Computed values

r²SCAN+rVV10 run on Zn2InCl5 [Fd-3m], (311) facet finished: surface energy per unit area = 0.25 J/m²